Simulation summary

rhombohedral Tl<sub>4</sub>MnRu<sub>3</sub>O<sub>14</sub> in R-3m by HSE06 → calculated band gap 0.78 eV
tetragonal K<sub>4</sub>Na<sub>14</sub>Ba<sub>9</sub>O<sub>18</sub> in P4mm by HSE06 → calculated band gap 3.06 eV
rhombohedral MgHf<sub>2</sub>N<sub>3</sub>F in R-3m by HSE06 → calculated band gap 2.18 eV
cubic LiCa<sub>4</sub>B<sub>3</sub>N<sub>6</sub> in Im-3m by r2SCAN+rVV10 → calculated band gap 2.70 eV
orthorhombic SrNb<sub>2</sub>Se<sub>4</sub> in Pbcm by r2SCAN → calculated band gap 0.74 eV
orthorhombic Rb<sub>2</sub>CdO<sub>2</sub> in Pbcn by HSE06 → calculated band gap 2.68 eV
monoclinic TeSe<sub>5</sub> in C2 by HSE06 → calculated band gap 1.37 eV
triclinic Nb<sub>4</sub>O<sub>9</sub>(O<sub>2</sub>) in P1 by HSE06 → calculated band gap 3.21 eV
aphthitalite (K<sub>3</sub>Na(SO<sub>4</sub>)<sub>2</sub>) by HSE06 → calculated band gap 7.46 eV
Ti12O23(O2) in Cm by HSE06 → calculated band gap 3.89 eV
hexagonal Gd<sub>2</sub>TaSnC<sub>2</sub> in P6<sub>3</sub>/mmc by r2SCAN → calculated band gap 0.00 eV
Ta11TcGe24 in Pmmm by r2SCAN → calculated band gap 0.00 eV
CaLu5Sc5SiO18 in Pc by r2SCAN0 → calculated band gap 5.88 eV
orthorhombic Mg<sub>4</sub>PoSe<sub>3</sub> in Pmn2<sub>1</sub> by G0W0 with spin-orbit coupling → calculated band gap 3.40 eV
trigonal Ir<sub>2</sub>Si in P-3m1 by r2SCAN+rVV10 → calculated band gap 0.00 eV
Tl2OsO5 in P63/m by HSE06 → calculated band gap 1.40 eV
monoclinic B<sub>8</sub>SbAs<sub>5</sub>P<sub>2</sub> in Pm by HSE06 → calculated band gap 1.65 eV
SiSeS in P21/c by r2SCAN+rVV10 → calculated band gap 3.07 eV
Zn4GaAlAs2Se4 in C2 by G0W0 with spin-orbit coupling → calculated band gap 2.38 eV
tetragonal TiZnGa<sub>2</sub> in P4/mmm by BEEF-vdW → calculated band gap 0.00 eV
orthorhombic NaZn<sub>3</sub>GaTeSe<sub>4</sub> in P2<sub>1</sub>2<sub>1</sub>2<sub>1</sub> by HSE06 → calculated band gap 2.24 eV
orthorhombic YScS<sub>3</sub> in Pnma by DD-r2SCANH with spin-orbit coupling → calculated band gap 2.94 eV
orthorhombic LaNb<sub>3</sub>O<sub>9</sub> in Pna2<sub>1</sub> by HSEsol → calculated band gap 3.72 eV [experiment: LaNb3O9 (perovskite): band gap 3.22 eV]
orthorhombic CaLaSnSbO<sub>7</sub> in Imma by HSE06 → calculated band gap 3.32 eV